[r2SCAN+rVV10] M-phase (P21/c) Hf0.5Zr0.5O2 (110) film with 7 layers of metal ions and vacuum on both sides, Hf planes alternating with Zr planes, no capping or adsorbates (remark: not checked against measurements): average bond distance in metal layer 1 counting from the face with the higher vacuum energy = 2.039 angstrom, average bond distance in metal layer 2 counting from the face with the higher vacuum energy = 2.146 angstrom, average bond distance in metal layer 3 counting from the face with the higher vacuum energy = 2.133 angstrom, average bond distance in metal layer 4 counting from the face with the higher vacuum energy = 2.133 angstrom, average bond distance in metal layer 5 counting from the face with the higher vacuum energy = 2.127 angstrom, average bond distance in metal layer 6 counting from the face with the higher vacuum energy = 2.130 angstrom
[r2SCAN+rVV10] free-standing (001) slab of polar orthorhombic (Pca21) HfO2 with 6 cation layers, polar axis ∥ c, 2 (O → NH)/26 Å² on each face, +/− faces defined by as-cut P (remark: not checked against measurements; the film left that phase as it relaxed, and what it became depends on the search): average bond length in cation layer 1 from the positive polar surface = 2.065 angstrom, average bond length in cation layer 2 from the positive polar surface = 2.133 angstrom, average bond length in cation layer 3 from the positive polar surface = 2.122 angstrom, average bond length in cation layer 4 from the positive polar surface = 2.122 angstrom, average bond length in cation layer 5 from the positive polar surface = 2.133 angstrom, average bond length in cation layer 6 from the positive polar surface = 2.065 angstrom
[r2SCAN+rVV10] free-standing (100) slab of polar orthorhombic (Pca21) ZrO2 with 6 cation layers, polarization along c, HF adsorbed on both sides, 1 per side per 26 Å² surface cell (remark: not checked against measurements): mean nearest-neighbor cation–anion distance in cation layer 1 from the surface (two-face average) = 2.111 angstrom, mean nearest-neighbor cation–anion distance in cation layer 2 from the surface (two-face average) = 2.141 angstrom, mean nearest-neighbor cation–anion distance in cation layer 3 from the surface (two-face average) = 2.145 angstrom
[r2SCAN+rVV10] brookite TiO2(001) (Pbca, free-standing slab, 6 cation layers), planes indexed in a 9.2 × 5.4 × 5.1 Å lattice, strained by +2% along both in-plane axes, bare surfaces (remark: not checked against measurements): mean nearest-neighbor cation–anion distance in cation layer 1 from the surface (two-face average) = 1.839 angstrom, mean nearest-neighbor cation–anion distance in cation layer 2 from the surface (two-face average) = 1.917 angstrom, mean nearest-neighbor cation–anion distance in cation layer 3 from the surface (two-face average) = 1.947 angstrom
[r2SCAN+rVV10] free-standing fluorite-type CeO2 (Fm-3m) nanosheet with (110) faces and 9 cation layers, clean surface (remark: not checked against measurements): mean nearest-neighbor cation–anion distance in cation layer 1 from the surface (two-face average) = 2.274 angstrom, mean nearest-neighbor cation–anion distance in cation layer 2 from the surface (two-face average) = 2.351 angstrom, mean nearest-neighbor cation–anion distance in cation layer 3 from the surface (two-face average) = 2.348 angstrom, mean nearest-neighbor cation–anion distance in cation layer 4 from the surface (two-face average) = 2.351 angstrom, mean nearest-neighbor cation–anion distance in cation layer 5 from the surface (two-face average) = 2.349 angstrom
[r2SCAN+rVV10] unsupported 6-cation-layer slab model of the rutile (P42/mnm) SnO2 (101) surface, clean slab with optimized in-plane lattice vectors, areas as cleaved (remark: not checked against measurements): mean nearest-neighbor cation–anion distance in cation layer 1 from the surface (two-face average) = 2.036 angstrom, mean nearest-neighbor cation–anion distance in cation layer 2 from the surface (two-face average) = 2.052 angstrom, mean nearest-neighbor cation–anion distance in cation layer 3 from the surface (two-face average) = 2.053 angstrom
[r2SCAN+rVV10] free-standing α-Al2O3 in the corundum structure (R-3c, (0001) slab, thickness = 8 cation layers), indexed with a = 4.8 Å, b = 4.8 Å, c = 13.0 Å, 1 × (O → 2 F) per 20 Å² surface cell on each side (remark: not checked against measurements): mean nearest-neighbor cation–anion distance in cation layer 1 from the surface (two-face average) = 1.806 angstrom, mean nearest-neighbor cation–anion distance in cation layer 2 from the surface (two-face average) = 1.898 angstrom, mean nearest-neighbor cation–anion distance in cation layer 3 from the surface (two-face average) = 1.899 angstrom, mean nearest-neighbor cation–anion distance in cation layer 4 from the surface (two-face average) = 1.898 angstrom